First-principles data

At the DFT (r2SCAN) level, orthorhombic LaNiAuAl$_{5}$ intermetallic (space group Imm2) shows a CIELAB lightness of 82, an a* coordinate in CIELAB color space of -2, a CIELAB b* (+ yellow, − blue) of 1 and a colour coordinate C* (CIELAB) of 2.
According to DFT (r2SCAN), Y2RhIrAl (space group Imm2) has a CIELAB lightness of 73, an a* coordinate in CIELAB color space of 5, a CIELAB b* (+ yellow, − blue) of 1 and a colour coordinate C* (CIELAB) of 5.
According to DFT (r2SCAN), tetragonal La$_{2}$AgGa intermetallic (space group P4/mmm) has a CIELAB lightness of 81, an a* coordinate in CIELAB color space of 2, a CIELAB b* (+ yellow, − blue) of 5 and a colour coordinate C* (CIELAB) of 5.
According to DFT (r2SCAN), tetragonal lanthanum iridium gallium antimonide La$_{2}$Ir$_{4}$GaSb$_{3}$ (space group P$\bar{4}$m2) has a CIELAB lightness of 71, an a* coordinate in CIELAB color space of 0.00, a CIELAB b* (+ yellow, − blue) of -1 and a colour coordinate C* (CIELAB) of 1.
According to DFT (r2SCAN), hexagonal Hf$_{5}$Si$_{3}$N (space group P6$_{3}$/mcm) has a CIELAB lightness of 74, an a* coordinate in CIELAB color space of 0.00, a CIELAB b* (+ yellow, − blue) of 0.00 and a colour coordinate C* (CIELAB) of 0.00.
At the DFT (r2SCAN) level, SrZn2GaSi (space group Imm2) shows a CIELAB lightness of 78, an a* coordinate in CIELAB color space of -5, a CIELAB b* (+ yellow, − blue) of -4 and a colour coordinate C* (CIELAB) of 7.
At the DFT (r2SCAN) level, CrFeIr2 (space group P4/mmm) shows a CIELAB lightness of 85, an a* coordinate in CIELAB color space of 0.00, a CIELAB b* (+ yellow, − blue) of 2 and a colour coordinate C* (CIELAB) of 2.
At the DFT (r2SCAN) level, SrRu4B4 (space group P42/n) shows a CIELAB lightness of 75, an a* coordinate in CIELAB color space of 0.00, a CIELAB b* (+ yellow, − blue) of 0.00 and a colour coordinate C* (CIELAB) of 0.00.
According to DFT (r2SCAN), rhombohedral Sc$_{4}$NiCu$_{2}$Al intermetallic (space group R$\bar{3}$m) has a CIELAB lightness of 72, an a* coordinate in CIELAB color space of -1, a CIELAB b* (+ yellow, − blue) of 0.00 and a colour coordinate C* (CIELAB) of 1.
According to DFT (r2SCAN), orthorhombic Sr$_{3}$In$_{4}$ intermetallic (space group Immm) has a CIELAB lightness of 80, an a* coordinate in CIELAB color space of -1, a CIELAB b* (+ yellow, − blue) of 7 and a colour coordinate C* (CIELAB) of 7.
According to DFT (r2SCAN), orthorhombic La$_{3}$Pd$_{3}$Zn$_{8}$ intermetallic (space group Immm) has a CIELAB lightness of 81, an a* coordinate in CIELAB color space of -1, a CIELAB b* (+ yellow, − blue) of 3 and a colour coordinate C* (CIELAB) of 3.
At the DFT (r2SCAN) level, Sc5ZrPt6 (space group Immm) shows a CIELAB lightness of 77, an a* coordinate in CIELAB color space of -6, a CIELAB b* (+ yellow, − blue) of 46 and a colour coordinate C* (CIELAB) of 47.
According to DFT (r2SCAN), CaPtGaSn (space group C2/m) has a CIELAB lightness of 76, an a* coordinate in CIELAB color space of 0.00, a CIELAB b* (+ yellow, − blue) of -1 and a colour coordinate C* (CIELAB) of 1.
According to DFT (r2SCAN), orthorhombic scandium nickel silicide ScNi$_{5}$Si$_{2}$ (space group Immm) has a CIELAB lightness of 80, an a* coordinate in CIELAB color space of 2, a CIELAB b* (+ yellow, − blue) of 8 and a colour coordinate C* (CIELAB) of 9.
According to DFT (r2SCAN), hexagonal scandium gold aluminum carbide Sc$_{4}$AuAlC$_{2}$ (space group P$\bar{6}$m2) has a CIELAB lightness of 77, an a* coordinate in CIELAB color space of -3, a CIELAB b* (+ yellow, − blue) of 4 and a colour coordinate C* (CIELAB) of 5.
According to DFT (r2SCAN), trigonal Nb$_{10}$Ge$_{6}$C (space group P$\bar{3}$1m) has a CIELAB lightness of 78, an a* coordinate in CIELAB color space of 3, a CIELAB b* (+ yellow, − blue) of 5 and a colour coordinate C* (CIELAB) of 6.
According to DFT (r2SCAN), monoclinic lanthanum palladium germanide La$_{2}$PdGe$_{2}$ (space group C2/m) has a CIELAB lightness of 73, an a* coordinate in CIELAB color space of 1, a CIELAB b* (+ yellow, − blue) of 2 and a colour coordinate C* (CIELAB) of 3.
According to DFT (r2SCAN), cubic barium silicide Ba$_{4}$Si$_{23}$ (space group Pm$\bar{3}$n) has a CIELAB lightness of 64, an a* coordinate in CIELAB color space of -1, a CIELAB b* (+ yellow, − blue) of -15 and a colour coordinate C* (CIELAB) of 15.
According to DFT (r2SCAN), orthorhombic La$_{5}$IrIn$_{2}$ intermetallic (space group Pbam) has a CIELAB lightness of 78, an a* coordinate in CIELAB color space of -2, a CIELAB b* (+ yellow, − blue) of 10 and a colour coordinate C* (CIELAB) of 10.
According to DFT (r2SCAN), orthorhombic Nb$_{2}$Rh$_{3}$Pt intermetallic (space group Cmmm) has a CIELAB lightness of 83, an a* coordinate in CIELAB color space of 0.00, a CIELAB b* (+ yellow, − blue) of 1 and a colour coordinate C* (CIELAB) of 1.
According to DFT (r2SCAN), Sc5SiSe5 (space group C2/m) has a CIELAB lightness of 63, an a* coordinate in CIELAB color space of -1, a CIELAB b* (+ yellow, − blue) of -2 and a colour coordinate C* (CIELAB) of 2.
At the DFT (r2SCAN) level, orthorhombic palladium zinc silicide Pd$_{2}$ZnSi (space group Cmcm) shows a CIELAB lightness of 80, an a* coordinate in CIELAB color space of -2, a CIELAB b* (+ yellow, − blue) of 5 and a colour coordinate C* (CIELAB) of 6.
At the DFT (r2SCAN) level, LaPd7P2 (space group I4/mmm) shows a CIELAB lightness of 74, an a* coordinate in CIELAB color space of 0.00, a CIELAB b* (+ yellow, − blue) of 1 and a colour coordinate C* (CIELAB) of 1.
According to DFT (r2SCAN), tetragonal lanthanum ruthenium tin boride LaRu$_{2}$Sn$_{2}$B (space group P4/mmm) has a CIELAB lightness of 70, an a* coordinate in CIELAB color space of 4, a CIELAB b* (+ yellow, − blue) of -4 and a colour coordinate C* (CIELAB) of 5.
At the DFT (r2SCAN) level, Ca2SnGe (space group Amm2) shows a CIELAB lightness of 73, an a* coordinate in CIELAB color space of -4, a CIELAB b* (+ yellow, − blue) of 1 and a colour coordinate C* (CIELAB) of 4.
At the DFT (r2SCAN) level, tetragonal lanthanum titanium rhodium silicide La$_{2}$TiRh$_{4}$Si$_{3}$ (space group P$\bar{4}$m2) shows a CIELAB lightness of 75, an a* coordinate in CIELAB color space of -3, a CIELAB b* (+ yellow, − blue) of 1 and a colour coordinate C* (CIELAB) of 4.
According to DFT (r2SCAN), Ti2AgN (space group Cmcm) has a CIELAB lightness of 78, an a* coordinate in CIELAB color space of -1, a CIELAB b* (+ yellow, − blue) of 3 and a colour coordinate C* (CIELAB) of 3.
At the DFT (r2SCAN) level, orthorhombic Y$_{2}$NiIr$_{2}$ intermetallic (space group Immm) shows a CIELAB lightness of 77, an a* coordinate in CIELAB color space of 2, a CIELAB b* (+ yellow, − blue) of 0.00 and a colour coordinate C* (CIELAB) of 2.
According to DFT (r2SCAN), cubic barium indium rhodium oxide Ba$_{2}$InRhO$_{6}$ (space group Fm$\bar{3}$m) has a CIELAB lightness of 50, an a* coordinate in CIELAB color space of 7, a CIELAB b* (+ yellow, − blue) of 5 and a colour coordinate C* (CIELAB) of 9.
According to DFT (r2SCAN), Ca2Cu2SbP (space group P-6m2) has a CIELAB lightness of 76, an a* coordinate in CIELAB color space of -2, a CIELAB b* (+ yellow, − blue) of 2 and a colour coordinate C* (CIELAB) of 3.
According to DFT (r2SCAN), HfZrAs2S2 (space group Imm2) has a CIELAB lightness of 73, an a* coordinate in CIELAB color space of -2, a CIELAB b* (+ yellow, − blue) of 3 and a colour coordinate C* (CIELAB) of 3.
At the r2SCAN+rVV10 level, La2GaSb (space group Cmcm) shows a CIELAB lightness of 71, an a* coordinate in CIELAB color space of 2, a CIELAB b* (+ yellow, − blue) of -1 and a colour coordinate C* (CIELAB) of 3.